Simulation summary

crystal, symmetry, system, theory, remark, surface formation energy [J/m^2]
Ca2PF, Pmmn, (011) slab, r2SCAN, -, 0.80
Na3BiO4, P2/c, (10-1) surface, r2SCAN, -, 0.61
LiPdH3, Pm-3m, (211) surface, r2SCAN, -, 0.80
K2Se3, Cmc21, (111) slab, r2SCAN, -, 0.22
Cd2AgLi6, R-3m, (02-21) slab, r2SCAN, -, 0.67
Ti3Be2Si3, Cmcm, (131) surface, r2SCAN, -, 1.96
Na3Au2Sn, Fmm2, (131) surface, r2SCAN, -, 0.37
InCoGe, Pnma, (100) slab, r2SCAN, -, 0.89
Y3CdN, Imma, (130) surface, r2SCAN, -, 1.41
BiTlSe2, R-3m, (0001) slab, r²SCAN+rVV10, -, 0.34
SrLiGe2, Pnma, (001) slab, r2SCAN, -, 0.44
Mn4Tb3CaO12, Pm, (121) slab, r2SCAN, -, 1.28
HgAsP, I212121, (121) slab, r2SCAN, -, 0.36
Si2CN4, Aea2, (100) slab, r²SCAN+rVV10, -, 1.50
half-Heusler MnCoSb, F-43m, (210) surface, r2SCAN, -, 1.50
Cu4HfSi2, P42/mnm, (221) slab, r2SCAN, -, 1.71
MnCuAl2, I4/mmm, (100) surface, r2SCAN, -, 1.43
CuSc5S8, F-43m, (100) surface, r2SCAN, -, 0.46
Pt3Co4, I4/mmm, (001) slab, r2SCAN, -, 1.60
Al3Y5C4, P4/mbm, (310) slab, r2SCAN, -, 1.57
CrScMgS4, Imma, (110) slab, r2SCAN, may be polar, 0.81
Hf2Zn, I4/mmm, (102) surface, r2SCAN, -, 2.02
NiAs-type BiPt, -, (20-21) slab, r2SCAN, -, 0.78
L10 MnPd, P4/mmm, (211) surface, r2SCAN, -, 1.86
chalcopyrite ZnSiAs2, -, (100) slab, r2SCAN, -, 0.91
WHfO4, Cmmm, (010) slab, r2SCAN, -, 1.16
AlNi3LiO5, C2/m, (151) slab, r2SCAN, -, 1.06
Cr2Ga, I4/mmm, (103) surface, r2SCAN, -, 1.82
D019 Fe3Ge, -, (0001) slab, r2SCAN, -, 1.64
Bi2BaO6, P-31m, (2-1-12) slab, r²SCAN+rVV10, may be polar, 0.98
AgPF6, Fm-3m, (210) surface, r²SCAN+rVV10, -, 0.18
ZrMnSi, Pnma, (013) surface, r2SCAN, -, 2.14